[DFT-HSE06] trigonal FeCdRbCsH6 [P3m1, trigonal]: formation enthalpy = -0.12 eV per atom
[DFT-PBEsol] cubic yttrium monocarbide [F-43m, cubic]: volume per atom = 19.6 Å³ per atom
[EAM (force field)] tetragonal Pt5Ni [P4/mmm, tetragonal]: volume per atom = 14.3 Å³ per atom
[DFT-r2SCAN] tetragonal InCdCu2Ag2Sc2 [P-4m2, tetragonal]: density of states within about 0.2 eV of the Fermi energy = 0.489 states/eV per atom, Hill-averaged shear modulus GH = 34.77 GPa, Hill-averaged Young's modulus = 93.38 GPa, elastic stiffness c11 = 164.9 GPa, elastic stiffness c12 = 42.04 GPa, elastic stiffness c13 = 89.61 GPa
[DFT-r2SCAN] LaY5Sc2O12 [P1], at 6 GPa: median optical transition energy E_med = 9.397 eV
[DFT-PBEsol] triclinic Cu3Ag3P2S8 [P1, triclinic]: effective mass of electrons = 0.20 m_0
[DFT-PBEsol] orthorhombic PdFeB2 [Imma, orthorhombic], antiferromagnetic order between adjacent (010) planes: density of states within about 0.4 eV of the Fermi energy = 0.509 states/eV per atom, maximum local spin moment = 0.927 μ_B, E − EFM (reference started ferromagnetic) = -4.40 meV per Fe atom
[MS-PBEl] Fe5RhPt2 [I4/mmm]: density of states within about 0.2 eV of the Fermi energy = 0.938 states/eV per atom, near-EF spin polarization = -40.36 %, maximum local spin moment = 2.931 μ_B